First-principles data

Crystal, Space group, Functional, Result
Au2Sb, Cmcm, r2SCAN, formation energy 0.02 eV per atom
SmBiO3 (samarium bismuth oxide), C2/m, r2SCAN, electron density of states mass 0.56 m_e; effective density of conduction states at 300 K 1.1e+19 per cm³; distance to the next conduction band 0.96 eV; hole mass 1.8 m_e; hole density of states mass 3.1 m_e; effective density of valence states at 300 K 1.4e+20 per cm³
Tl2HgReCl8 (thallium mercury rhenium chloride), P-1, r2SCAN+rVV10, distance to the next valence band of its spin 0.06 eV
Ca9Ge3N2, P-3m1, r2SCAN, volume 23.8 Å³ per atom
intermetallic RhIrAl4, C2/m, r2SCAN, reflectance (450 nm) 45 %; reflectance (550 nm) 44 %; reflectance (633 nm) 43 %; reflectance (650 nm) 42 %
Fr4AuBr3 (francium gold bromide), Cmmm, r2SCAN+rVV10, calculated band gap 3.35 eV
Hf2Ir5Ge (hafnium iridium germanide), Pbam, r2SCAN, mean Bader basin volume (Hf) 11.0 Å³; mean Bader basin volume (Ir) 17.7 Å³; mean Bader basin volume (Ge) 12.7 Å³
Li2ZnCl4 (lithium zinc chloride), Pnma, r2SCAN shifted to the HSE06 gap, refractive index at 589 nm (along a) 1.72; refractive index at 589 nm (along b) 1.73; refractive index at 589 nm (along c) 1.75
ZrPd5P (zirconium palladium phosphide), P4/mmm, r2SCAN, mean Bader basin volume (Zr) 12.5 Å³; mean Bader basin volume (Pd) 16.8 Å³; mean Bader basin volume (P) 13.2 Å³
SrZrCu4Al2, P-6m2, r2SCAN, states at the Fermi level per eV per atom of its element (Sr 4d) 0.49; states at the Fermi level per eV per atom of its element (Zr 4d) 0.82; states at the Fermi level per eV per atom of its element (Cu 3d) 0.076; states at the Fermi level per eV per atom of its element (Al 3p) 0.35
CsYInSe3 (cesium yttrium indium selenide), P21/m, r2SCAN+rVV10, field gradient Vzz (In) -2.64 ×10²¹ V/m²; field gradient's asymmetry (In) 1; quadrupole coupling size (In) 49.2 MHz; highest NQR line (In) 7.50 MHz
LiY4BiS8 (lithium yttrium bismuth sulfide), R3m, r2SCAN+rVV10, electron mass (in the ab plane) 0.64 m_e; electron mass (along c) 0.87 m_e